Within PBE+D3(BJ), HfSnS2Se2 (Pm) (at 2 GPa) is found to have a maximum distance from Se to its first-shell neighbors of 2.705 angstrom and a volume strain εV of -5.288 %.
carbon (Fd-3m, No. 227) (biaxially strained by -1.5% in the (001) plane, cell otherwise fixed) was studied in DFT-r2SCAN, where its lowest optical phonon frequency at Γ (imaginary shown as negative) equals 1356 1/cm, its mean high-frequency relative permittivity equals 5.731, its static refractive index n(0) averaged over directions equals 2.394 and its extraordinary minus ordinary refractive index equals 0.035. Measurements on unstrained C (diamond, Fd-3m) find an electronic permittivity of 5.7 (square of refractive index) and a refractive index of 2.38 (295 K, at 3 GHz). Measurements on unstrained C (graphite, P63/mmc) find a size of the birefringence of 0.5 (single crystal).
Within DFT-PBE, Ga2Al2P3As (Cm) (+1.5% uniaxial strain along [001]) is found to have an average volume per atom of 21.7 A^3/atom.
Within DFT-PBE, Au3Be3CdMn (R3, No. 146) is found to have a net magnetization of 0.00 μB per atom.